Computed values

At the rev-vdW-DF2//r2SCAN+rVV10 level, the reaction CoCp(CO)2 → Co(CO)2* + C5H5* (CoCp(CO)2 = dicarbonyl(cyclopentadienyl)cobalt) at a full inhibitor layer of acetylacetone (enol) (bound by Hacac → C5H7O2* + ½ H2; 2.7 per nm²), less one molecule per cell, on bare Co(0001) surface (1.47 nm² cell) (remark: not checked against measurements; from a constrained structure, not a true saddle; other bonds change too) shows an E$_{TS}$ relative to the separated reactants of -1.06 eV, an activation barrier from the adsorbed state of 1.05 eV and an inhibitor-induced shift in transition-state energy (inhibited minus uninhibited surface, each at its best site) of 1.18 eV. At the rev-vdW-DF2//r2SCAN+rVV10 level, the reaction HfCl4 → HfCl3* + Cl* at a full inhibitor layer of (dimethylamino)trimethylsilane (bound by SiMe3(NMe2) → SiC5H14N* + ½ H2; 2.2 per nm²), less one molecule per cell, on bare Ru(10-10) (0.92 nm² cell) (remark: not checked against measurements; its electronic state is in doubt; r2SCAN+rVV10's magnetism here may be an artefact) shows an E$_{TS}$ relative to the separated reactants of -3.02 eV, an activation barrier from the adsorbed state of 0.21 eV, an inhibitor-induced shift in transition-state energy (inhibited minus uninhibited surface, each at its best site) of 0.68 eV and a reaction energy from the separated reactants to the adsorbed products of -3.26 eV. At the optB88-vdW//r2SCAN+rVV10 level, the reaction [C4H9S]* + Ru(C6H6)(chd) → [C4H9S]Ru(C6H6)* + chd (Ru(C6H6)(chd) = (benzene)(1,3-cyclohexadiene)ruthenium) at a full inhibitor layer of butanethiol (bound by BuSH → C4H9S* + ½ H2; 6.1 per nm²), less one molecule per cell, on bare Cu(111) (1.48 nm² cell) (remark: not checked against measurements; from a constrained structure, not a true saddle; its electronic state is in doubt) shows an E$_{TS}$ relative to the separated reactants of 3.49 eV and an activation barrier from the adsorbed state of 4.26 eV. According to r2SCAN+rVV10, the reaction MoO2Cl2 → MoO2Cl* + Cl* at a full inhibitor layer of CF3C2H4SH (bound by CF3C2H4SH → C3H4SF3* + ½ H2; 5.9 per nm²), less one molecule per cell, on bare Mo(110) surface (1.54 nm² cell) (remark: not checked against measurements; the reference layer relaxed to a lower form; the top may be a constrained point on the way into the layer; the top of the way in, as none of the reaction's own was located) has an E$_{TS}$ relative to the separated reactants of 0.07 eV. According to rev-vdW-DF2//r2SCAN+rVV10, the reaction O-[C10H23Si]* + MoO2Cl2 → O-MoOCl2(O[C10H23Si])* at a full inhibitor layer of (dimethylamino)dimethyl(octyl)silane (bound by SiMe2(nOct)(NMe2) + H* → SiC10H23* + C2H7N; 2.8 per nm²) on a-SiO$_2$ slab with 4.1 surface OH per nm² (1.45 nm² cell) (remark: not checked against measurements; an unconfirmed saddle; one patch of a glass that a learned potential made; the slab has a lower form) has an E$_{TS}$ relative to the separated reactants of 1.54 eV and an activation barrier from the adsorbed state of 2.12 eV. According to optB88-vdW//r2SCAN+rVV10, the reaction [C8H17O3P]H* + MoO2Cl2 → [C8H17O3P]MoO2Cl* + HCl at a full inhibitor layer of octylphosphonic acid (bound by OctPO3H2 → OctPO3H2*; 4.5 per nm²), less one molecule per cell, on amorphous Al2O3 with 7.2 OH per nm² (1.11 nm² cell) (remark: not checked against measurements; from a constrained structure, not a true saddle; one patch of a glass that a learned potential made; the products lie above the transition state; the reference layer relaxed to a lower form; the slab has a lower form) has an E$_{TS}$ relative to the separated reactants of -0.37 eV. At the rev-vdW-DF2//r2SCAN+rVV10 level, the reaction MoO2Cl2 → MoOCl2* + O* at a full inhibitor layer of aniline (bound by aniline → C6H6N* + ½ H2; 2.7 per nm²) on bare W(110) (1.48 nm² cell) (remark: not checked against measurements; a higher saddle may lie on the way; from a constrained structure, not a true saddle; other bonds change too) shows an E$_{TS}$ relative to the separated reactants of -2.58 eV and an inhibitor-induced shift in transition-state energy (inhibited minus uninhibited surface, each at its best site) of 1.79 eV. At the optB88-vdW//r2SCAN+rVV10 level, the reaction [C6H5N]H* + Y(MeCp)3 → [C6H5N]Y(MeCp)2* + MeCpH (Y(MeCp)3 = tris(methylcyclopentadienyl)yttrium) at a full inhibitor layer of aniline (bound by aniline + OH* → C6H6N* + H2O; 4.2 per nm²), less one molecule per cell, on a-HfO$_2$ slab with 6.7 surface OH per nm² (1.19 nm² cell) (remark: not checked against measurements; an unconfirmed saddle; one patch of a glass that a learned potential made) shows an E$_{TS}$ relative to the separated reactants of 1.02 eV and an activation barrier from the adsorbed state of 2.25 eV.